First-principles data

Within rev-vdW-DF2, CH3CHCHCH2(ads) → CH2CHCHCH2(ads) + H(ads) on the Ru(10-15) surface (remark: not checked against measurements) is found to have a reaction energy (each species adsorbed separately) of -0.58 eV.

dissociation of adsorbed BH2OC(CH3)(CHC(CH3)(O)) into adsorbed BHOC(CH3)(CHC(CH3)(O)) and an adsorbed H atom on the (110) surface of Mo was studied in r²SCAN+rVV10//rev-vdW-DF2 (remark: not checked against measurements), where its reaction energy (each species adsorbed separately) equals -0.08 eV.